First-principles data

Ta2PtS4Se2, substitutional chlorine impurity at the selenium site in a sheet, 1 in 10 / HSE06 / average DOS within approximately ±0.4 eV of the Fermi level 0.080 states/eV per atom
GaZnAu6 (space group No. 12), neutral gold monovacancy (next to 8 Au, 2 Ga and 2 Zn), 32-atom cell / N12 (remark: doubtful) / average DOS within approximately ±0.4 eV of the Fermi level 0.274 states/eV per atom
Ca4GaSb (space group P4/mmm), neutral Ca vacancy, 24-atom cell / r²SCAN+SOC / average DOS within approximately ±0.4 eV of the Fermi level 0.535 states/eV per atom
Pt2W (space group No. 71), substitutional indium impurity at the tungsten site, 1 in 9 / r²SCAN+SOC / average DOS within approximately ±0.4 eV of the Fermi level 0.505 states/eV per atom
AuSnSb (space group F-43m), Ge substituting for Sb, 1 in 8 / r²SCAN+SOC / average DOS within approximately ±0.4 eV of the Fermi level 0.400 states/eV per atom
Al3Zn4La2Si (space group No. 21), substitutional gold impurity at the zinc site (site 2 of 3), 1 in 12 / r2SCAN / average DOS within approximately ±0.4 eV of the Fermi level 0.281 states/eV per atom
Al6Cu4NiRu (space group No. 99), neutral aluminum monovacancy (site 6 of 6), 48-atom cell / PBEsol / average DOS within approximately ±0.4 eV of the Fermi level 0.307 states/eV per atom
B2 CoTi (space group No. 221) / LDA (VWN) / average DOS within approximately ±0.4 eV of the Fermi level 1.337 states/eV per atom / electron spin polarization in an energy window around EF 2.34 % / maximum spin magnetic moment on a single atom 0.301 Bohr magnetons
RuIrO4 (space group I41md) / HISS / average DOS within approximately ±0.4 eV of the Fermi level 0.304 states/eV per atom
ZrIr2Zn (space group Fm-3m), neutral Zn-on-Ir antisite, 32-atom cell / LDA / average DOS within approximately ±0.4 eV of the Fermi level 0.278 states/eV per atom
Sc4Ag2CuAl (space group R-3m) / PBEsol / average DOS within approximately ±0.4 eV of the Fermi level 0.892 states/eV per atom
Co3CaB2 (space group No. 191), substitutional lutetium impurity at the calcium site, 1 in 6 / TM / average DOS within approximately ±0.4 eV of the Fermi level 0.451 states/eV per atom
Cu6Ni6AgCo2 (space group No. 42) / PBEsol / average DOS within approximately ±0.4 eV of the Fermi level 0.992 states/eV per atom / electron spin polarization in an energy window around EF -52.04 % / maximum spin magnetic moment on a single atom 1.704 Bohr magnetons / mixing energy relative to CoNi2Cu2 and AgNi2Cu2 in the I4mm structure 23.99 meV per atom
A15 PdV3, substitutional silicon impurity at the palladium site, 12.5% Si / vdW-DF3-opt1 / average DOS within approximately ±0.4 eV of the Fermi level 1.190 states/eV per atom
2H-NbSe2 (space group P63/mmc) / r2SCAN (remark: doubtful: the cells may differ in a second way, such as a distortion that only some of them made, so their differences needn't come from the stated change) / average DOS within approximately ±0.4 eV of the Fermi level 0.710 states/eV per atom
Pt3Sc4Ge (space group No. 25) / PBEsol / average DOS within approximately ±0.4 eV of the Fermi level 0.672 states/eV per atom
InAuPd2 (space group No. 123), neutral gold monovacancy, 32-atom cell / r2SCAN / average DOS within approximately ±0.4 eV of the Fermi level 0.241 states/eV per atom
In4Cu3Ni5 (space group No. 156), substitutional gold impurity at the copper site (next to 5 In and 9 Ni), 1 in 9 / HSE06 / average DOS within approximately ±0.4 eV of the Fermi level 0.369 states/eV per atom
Al3TiRh6Ir6 (space group No. 42) / r2SCAN / average DOS within approximately ±0.4 eV of the Fermi level 0.835 states/eV per atom / mixing energy relative to Ir3Rh3Al2 and Ir3Rh3Ti2 in the Pmmm structure -9.614 meV per atom
SnAu2Ba (space group No. 194) / r2SCAN / average DOS within approximately ±0.4 eV of the Fermi level 0.445 states/eV per atom
Y2Ru2BSi2 (space group C2/m) / BEEF-vdW / average DOS within approximately ±0.4 eV of the Fermi level 0.440 states/eV per atom
Nb3As2P (space group No. 44), neutral phosphorus-on-arsenic antisite (site 2 of 3), 36-atom cell / r2SCAN / average DOS within approximately ±0.4 eV of the Fermi level 0.245 states/eV per atom
Hf2TaNbGe2 (space group Immm) / PBEsol / average DOS within approximately ±0.4 eV of the Fermi level 0.472 states/eV per atom
Nb2V2C3Si (space group No. 156) / HSE06 / average DOS within approximately ±0.4 eV of the Fermi level 0.420 states/eV per atom